| Formula | Space group | Case | Method | Remark | Result |
|---|---|---|---|---|---|
| MgCd3O4 | Cmmm | - | HSE06 | - | high-frequency dielectric constant ε∞ 4.57; refractive index 2.14; optical anisotropy Δn 0.010; below-gap reflectance 0.132; αe 12.7 Å³ per formula unit |
| BaGaSnH | P3m1 | - | r2SCAN | signs depend on the cell's orientation | d15 coefficient 9.1 pC/N; d22 coefficient -0.6 pC/N; d31 coefficient -3.8 pC/N; d33 coefficient 11.1 pC/N |
| RbVF3 | Pm-3m | at 300 K | r2SCAN+U | - | third-order force as a percentage of the second-order force for classical thermal displacements 22; percentage of the inverse lifetime of heat-carrying phonons due to four-phonon collisions 15; coherences' conductivity κC as a percentage of total lattice thermal conductivity 6 |
| ZnIn2Se4 (zinc indium selenide) | P-42m | - | r2SCAN and r2SCAN+rVV10 | - | no 2.628; n (E ∥ c) 2.623 |